Calculated properties

Mo₃GaSi₅ (Fdd2, #43) by r2SCAN → magnetic moment 0.0 μB/atom
potassium graphite (KC₈) by r2SCAN+rVV10 → magnetic moment 0.0 μB/atom
Sc₃MgC₂ (P6₃/mmc, #194) by r2SCAN → magnetic moment 0.0 μB/atom
K2B4N5H (Pnma) by r2SCAN → magnetic moment 0.0 μB/atom
Cs₈PbSn₃Te₁₂ (C2, #5) by HSE06+D3 → magnetic moment 0.0 μB/atom
BaPr₂Sc₂O₇ (P4₂/mnm, #136) by r2SCAN+rVV10 (remark: 4f moments left out) → magnetic moment 0.0 μB/atom
Te₄S₂O₁₃ (Pm, #6) by r2SCAN+D4 → magnetic moment 0.0 μB/atom
TiMoCrAl₂C₂ (R3m, #160) by r2SCAN → magnetic moment 0.0 μB/atom
Co6Sn2N (Fm-3m) by r2SCAN → magnetic moment 0.5 μB/atom
MgInAlO₄ (P4₁22, #91) by r2SCAN → magnetic moment 0.0 μB/atom
SnIrCl₅ (P2₁, #4) by r2SCAN → magnetic moment 0.0 μB/atom
Er₄WN₄ (I4/m, #87) by r2SCAN (remark: 4f moments left out; the magnetic order is undecided) → magnetic moment 0.0 μB/atom
Nb₃O₇ (C2/m, #12) by r2SCAN (remark: the magnetic order is undecided) → magnetic moment 0.1 μB/atom
Li₂GeI₄ (R3̄m, #166) by r2SCAN+rVV10 → magnetic moment 0.0 μB/atom
In₃TiSe₃S₂ (P3̄, #147) by r2SCAN+rVV10 → magnetic moment 0.0 μB/atom
Ni₃GeB (Im3̄, #204) by r2SCAN → magnetic moment 0.0 μB/atom
CoFeN₂ (P4̄m2, #115) by r2SCAN → magnetic moment 0.3 μB/atom
KTaO₂ (P6₃/mmc, #194) by r2SCAN → magnetic moment 0.0 μB/atom
YCuH4 (P4/nbm) by r2SCAN → magnetic moment 0.0 μB/atom
LiV₄C₄ (I4/mmm, #139) by r2SCAN → magnetic moment 0.0 μB/atom
Hf16NiAg8Te7 (P4mm) by r2SCAN → magnetic moment 0.0 μB/atom
Ti₆Nb₂N₈Te (Cmmm, #65) by r2SCAN → magnetic moment 0.0 μB/atom
Ti3In2Pb (Pmma) by r2SCAN → magnetic moment 0.0 μB/atom
TlBa₆Lu₂Ta₃O₁₈ (I4/m, #87) by r2SCAN → magnetic moment 0.0 μB/atom
chalcopyrite-ordered InGaAs₂ by r2SCANh → magnetic moment 0.0 μB/atom
Na2Zn7Sn2As8 (P-4m2) by r2SCAN+rVV10 → magnetic moment 0.0 μB/atom
In₂Se₃ (Cmc2₁, #36) by r2SCAN → magnetic moment 0.0 μB/atom
Sc₂N (I4/m, #87) by r2SCAN → magnetic moment 0.0 μB/atom
NaRh₂Al (Fm3̄m, #225) by r2SCAN → magnetic moment 0.0 μB/atom
Zr₂TaSi₂ (P4/mbm, #127) by r2SCAN → magnetic moment 0.0 μB/atom
Ca3V12SbO32 (Cm) by HSE06 (remark: the magnetic order is undecided) → magnetic moment 0.1 μB/atom
DyH2Cl (P-3m1) by r2SCAN+rVV10 (remark: 4f moments left out) → magnetic moment 0.0 μB/atom